Simulation summary

Formula & Symmetry & Case & Method & Remark & Result & observed \\
\hline
AuC$_{4}$N$_{3}$ & Ima2 & - & HSE06+D3 & - & lowest zone-center optical phonon frequency (negative if imaginary) -108.6 cm^-1 & - \\
CaMn2O8 & P-3m1 & - & vdW-DF2 & - & lowest zone-center optical phonon frequency (negative if imaginary) 22.15 cm^-1 & - \\
sodium hexachloroplumbate & P-3m1 & - & optB86b-vdW & doubtful: it relaxed to a cell whose proportions differ from the given one's by over 8% & volume 27.9 Å3/atom & - \\
L12 Ni$_{3}$Ge & - & +1.6% uniaxial strain along [111] & r²SCAN & - & lattice parameter a 3.542 Å; density ρ 9.295 g/cm^3; mean nearest-neighbor separation 2.488 Å; min. Ge–1NN distance 2.488 Å; largest Ge–ligand distance in the first coordination shell 2.521 Å; average transverse strain -0.401 % & unstrained Ni3Ge (ordered Cu3Au type, Pm-3m): a = 3.57 Å \\
Ba2SrO3 & Immm & - & PBEsol & without LO-TO splitting & maximum zone-center phonon frequency (no LO-TO splitting) 322 cm^-1 & - \\
TaW$_{5}$ & Cmmm & at 6 GPa & vdW-DF3-opt1 & - & volume 15.7 Å3/atom & - \\
MgCdSSe & P3m1 & at 2 GPa & LDA (VWN) & - & calculated band gap 1.27 eV & - \\
CsNaOsO4 & I-4 & - & HSE06 & - & calculated smallest valence-to-conduction band gap at the same k-point 2.596 eV; arithmetic mean of the Voigt and Reuss shear moduli 5.80 GPa; Young's modulus (Voigt–Reuss–Hill average) 15.39 GPa; elastic modulus C$_{11}$ 28.28 GPa; elastic modulus C$_{12}$ 5.51 GPa; elastic modulus C$_{13}$ 10.35 GPa & - \\